First-principles data

| formula | symmetry | system | method | remark | static dielectric constant κ | experimental value |
|---|---|---|---|---|---|---|
| MoYN$_3$ | Pmc2$_1$, orthorhombic | - | DFT-PBEsol | - | 28.2 | - |
| Ga$_2$Na$_2$OSe$_3$ | C2, monoclinic | - | DFT-PBEsol | - | 11.0 | - |
| moganite (SiO$_2$) | C2/c, monoclinic | ε$_{biax}$ = -1.5% in the (100) plane | DFT-r2SCAN | - | 4.5 | unstrained SiO2 (amorphous): static permittivity = 3.9 (298 K) |
| Zn$_3$Cd$_2$S$_2$Se$_3$ | Imm2, orthorhombic | ε$_{biax}$ = +1.5% in the (001) plane | DFT-r2SCAN | - | 9.7 | - |
| Rb2TeO4 | I4/mmm | - | DFT-PBEsol | doubtful: two programs disagree under PBEsol | 16.3 | - |
| HfSnSi$_2$O$_8$ | Cmm2, orthorhombic | - | DFT-PBEsol | - | 20.9 | - |
| ordered Hg$_{0.2}$Zn$_{0.8}$S | I$\bar{4}$, tetragonal | ε$_{biax}$ = +1.6% in the (001) plane | DFT-PBEsol | doubtful | 10.9 | - |
| Li$_2$O | Fm$\bar{3}$m, cubic | - | DFT-PBEsol | - | 7.5 | static permittivity = 6 (at 7-15 GHz, before irradiation, microwave cavity perturbation) |